Calculated properties

compound	functional	remark	result
YScO$_3$–Sr$_{0.5}$Ba$_{0.5}$GeO$_3$ heterointerface grown on SrTiO$_3$(001)	a dielectric-dependent hybrid + spin-orbit coupling	-	valence band offset (YScO3 relative to Sr0.5Ba0.5GeO3) -0.227 eV; theoretical band gap of YScO$_3$ 6.835 eV; theoretical band gap of Sr0.5Ba0.5GeO3 1.416 eV
Zn$_{0.6875}$Mg$_{0.3125}$S$_{0.1875}$Se$_{0.8125}$–Ge heterointerface grown on GaAs(110)	HSE06 + spin-orbit coupling	-	valence band offset (Zn$_{0.6875}$Mg$_{0.3125}$S$_{0.1875}$Se$_{0.8125}$ relative to Ge) -1.971 eV; theoretical band gap of Zn$_{0.6875}$Mg$_{0.3125}$S$_{0.1875}$Se$_{0.8125}$ 2.725 eV; theoretical band gap of Ge 0.711 eV
AlAs–Cd$_{0.25}$Mg$_{0.75}$S$_{0.9375}$Te$_{0.0625}$ heterointerface grown on GaAs(110)	HSE06 + spin-orbit coupling	-	valence band offset (AlAs relative to Cd$_{0.25}$Mg$_{0.75}$S$_{0.9375}$Te$_{0.0625}$) 1.278 eV; theoretical band gap of AlAs 1.969 eV; theoretical band gap of Cd$_{0.25}$Mg$_{0.75}$S$_{0.9375}$Te$_{0.0625}$ 3.084 eV
ZnSe0.6875Te0.3125/Ge0.875Sn0.125 on AlAs0.8125Sb0.1875(110)	HSE06 + spin-orbit coupling	-	valence band offset (ZnSe$_{0.6875}$Te$_{0.3125}$ relative to Ge$_{0.875}$Sn$_{0.125}$) -1.222 eV; theoretical band gap of ZnSe$_{0.6875}$Te$_{0.3125}$ 1.869 eV; theoretical band gap of Ge$_{0.875}$Sn$_{0.125}$ 0.272 eV
Zn$_{0.75}$Mg$_{0.25}$O–Zn$_{0.875}$Mg$_{0.125}$O heterointerface grown on Mg$_{0.375}$Zn$_{0.625}$O(0001)	HSE06 + spin-orbit coupling	this method failed a lab check: barrier for holes	valence band offset (Zn0.75Mg0.25O relative to Zn0.875Mg0.125O) -0.108 eV
β-Ga$_{1.25}$Al$_{0.75}$O$_3$–β-In$_{0.25}$Al$_{0.75}$GaO$_3$ heterointerface grown on β-Ga$_2$O$_3$($\bar{2}$01)	a dielectric-dependent hybrid + spin-orbit coupling	this method failed a lab check: barrier for holes	valence band offset (β-Ga1.25Al0.75O3 relative to β-In0.25Al0.75GaO3) -0.159 eV
PbHfO$_3$–Pb$_{0.5}$Ba$_{0.5}$SnO$_3$ heterointerface grown on PbHfO$_3$(001)	a dielectric-dependent hybrid + spin-orbit coupling	-	valence band offset (PbHfO3 relative to Pb0.5Ba0.5SnO3) 0.869 eV; theoretical band gap of PbHfO$_3$ 3.484 eV; theoretical band gap of Pb0.5Ba0.5SnO3 3.017 eV
MgTe$_{0.25}$Se$_{0.75}$–GaSb heterointerface grown on GaSb(110)	HSE06 + spin-orbit coupling	-	valence band offset (MgTe0.25Se0.75 relative to GaSb) -2.029 eV; theoretical band gap of MgTe0.25Se0.75 2.865 eV; theoretical band gap of GaSb 0.593 eV
SrTiO$_3$–La$_{0.5}$Y$_{0.5}$Al$_{0.25}$In$_{0.75}$O$_3$ heterointerface grown on SrTiO$_3$(001)	a dielectric-dependent hybrid + spin-orbit coupling	-	valence band offset (SrTiO$_3$ relative to La$_{0.5}$Y$_{0.5}$Al$_{0.25}$In$_{0.75}$O$_3$) -0.041 eV; theoretical band gap of SrTiO$_3$ 3.447 eV; theoretical band gap of La$_{0.5}$Y$_{0.5}$Al$_{0.25}$In$_{0.75}$O$_3$ 5.353 eV
PbHf0.25Ge0.75O3/NaNb0.25Sb0.75O3 on PbHf0.25Ge0.75O3(001)	a dielectric-dependent hybrid + spin-orbit coupling	-	valence band offset (PbHf$_{0.25}$Ge$_{0.75}$O$_3$ relative to NaNb$_{0.25}$Sb$_{0.75}$O$_3$) 1.425 eV; theoretical band gap of PbHf$_{0.25}$Ge$_{0.75}$O$_3$ 3.110 eV; theoretical band gap of NaNb$_{0.25}$Sb$_{0.75}$O$_3$ 4.285 eV
CaSnO$_3$–KTaO$_3$ heterointerface grown on KTa$_{0.75}$Nb$_{0.25}$O$_3$(001)	a dielectric-dependent hybrid + spin-orbit coupling	-	valence band offset (CaSnO$_3$ relative to KTaO$_3$) -0.608 eV; theoretical band gap of CaSnO$_3$ 4.821 eV; theoretical band gap of KTaO$_3$ 3.772 eV
Ga$_{0.6875}$Al$_{0.3125}$N–GaN heterointerface grown on GaN(0001)	HSE06 + spin-orbit coupling	this method failed a lab check: barrier for holes	valence band offset (Ga0.6875Al0.3125N relative to GaN) -0.239 eV